formula & symmetry & theory & E$_{form}$ [eV/atom] & lab value \\
\hline
monoclinic ordered KGa$_{0.5}$Al$_{0.5}$O$_{2}$ & P2/m & DFT (LDA) & -2.43 & - \\
tetragonal In$_{2}$NiCo & P4/mmm & r²SCAN+rVV10 & -0.01 & - \\
monoclinic Cu$_{3}$AgO$_{2}$ & P2 & DFT-r2SCAN & -0.42 & - \\
orthorhombic Ga$_{4}$Au$_{3}$Ag$_{3}$Ca$_{2}$ & Imm2 & DFT-PBEsol & -0.40 & - \\
tetragonal GaKTe$_{2}$ & I$\bar{4}$2d & PET-OMat-S+D3(BJ) (machine-learned potential) & -0.64 & - \\
hexagonal Hg$_{3}$S$_{2}$Te & P6$_{3}$mc & DFT-PBEsol & -0.14 & - \\
orthorhombic NiYGe$_{2}$ & Amm2 & PET-OMat-S (machine-learned potential) & -0.37 & - \\
tetragonal GaMnHf & I4mm & DFT (LDA) & -0.27 & - \\
rhombohedral ZrScP$_{2}$ & R$\bar{3}$m & r²SCAN+SOC & -1.64 & - \\
rhombohedral SnNi$_{2}$La & R$\bar{3}$m & DFT-PBEsol & -0.49 & - \\
rhombohedral ordered Mg$_{0.5}$Zn$_{0.5}$S$_{0.75}$Se$_{0.25}$ & R3m & DFT-PBEsol & -1.07 & - \\
WC-type NbN & - & DFT-HSE06 & -1.29 & NbN (hexagonal): formation enthalpy = -56.8 kcal/mol \\
monoclinic TaZrC & P2$_{1}$/m & DFT-HSE06 & -0.70 & - \\
tetragonal Sr$_{2}$LiNS & P4/mmm & DFT (LDA) & -1.30 & - \\
monoclinic LuY$_{2}$F$_{3}$Br$_{6}$ & C2/m & r²SCAN+D3(BJ) & -3.03 & - \\
rhombohedral AgScSSe & R3m & DFT-PBEsol & -1.19 & - \\